Simulation summary

cubic yttrium oxide, N replacing O, charge +3, spin 1, about C1 symmetry, nucleus: Y with 5 O at 2.15 to 2.38 Å and 1 N at 2.45 Å, 2.45 Å from the atom with the most spin by r2SCAN on HSE06 geometries (remark: this charge is never the stable one; the isotropic part lacks core polarization) => ⁸⁹Y Fermi contact coupling a$_{iso}$ 3.79 MHz, ⁸⁹Y uniaxial hyperfine constant (A∥ − a$_{iso}$)/2 -2.34 MHz